We ran PBEsol on the (112̄0) face of HfNbN₂ in No. 187 (9.1 Å slab) (remark: doubtful: it includes the strain energy of another functional's geometry) and found that its specific surface energy is 2.67 J/m².
When the (010) face of RhWO₂S₂ in No. 65 (8.0 Å slab) is calculated with PET-MAD-S 1.6 (machine-learned potential), the specific surface energy is 0.98 J/m².
We ran PBEsol on the (110) face of double perovskite Ba₂ZnMoO₆ (5.8 Å slab) (remark: doubtful: it includes the strain energy of another functional's geometry) and found that its specific surface energy is 0.96 J/m².
We ran PBE on the (110) face of WPt in No. 123 (11.6 Å slab) and found that its specific surface energy is 2.63 J/m².
We ran MACE-MPA-0 (machine-learned potential) on the (100) face of ZrCuSiP in No. 129 (3.6 Å slab) and found that its specific surface energy is 1.40 J/m².
We ran r2SCAN+D3(BJ) on the (100) surface of KLaHf2O6 in I-42m (11.4 Å film) and found that its specific surface energy is 1.47 J/m².
We ran r2SCAN on the (10-11) surface of Hf3Sb2S3 in P-62m (10.0 Å film) (remark: doubtful: it includes the strain energy of another functional's geometry) and found that its specific surface energy is 0.54 J/m².
We ran PBE on the (0001) face of hexagonal Na₃Bi in No. 194 (9.6 Å slab) (remark: doubtful: it includes the strain energy of another functional's geometry) and found that its specific surface energy is 0.23 J/m².
When the (110) face of MnFeNi₂ in No. 47 (6.0 Å slab) is calculated with SevenNet-0 (machine-learned potential) (remark: not the ground state), the specific surface energy is 1.46 J/m².
When the (100) surface of Pt2GeSi in Pmma (4.9 Å film) is calculated with PET-OMat-S (machine-learned potential), the specific surface energy is 0.50 J/m².
When the (110) face of β-NiH (9.1 Å slab) is calculated with r2SCAN, the specific surface energy is 1.78 J/m².
We ran PBE on the (110) face of ZrTiN₂ in No. 123 (8.9 Å slab) and found that its specific surface energy is 1.23 J/m².